First-principles data

- amorphous InGaZnO4 of low density (5.53 g/cm³), O atom (bonded to 2 In and 1 Ga; 3.99 Å from the defect) at interstitial H (charge -1; as H on metal; nearest metals Ga at 1.5 Å, Ga at 2.5 Å, Ga at 2.6 Å, Zn at 3.2 Å and Ga at 3.4 Å): HSE06 on r2SCAN geometries (remark: such values missed their lab check; a learned potential made the glass; usually not the lowest form at this charge; includes a lasting rearrangement of the glass) oxygen-17 quadrupolar coupling C_Q 4.06 MHz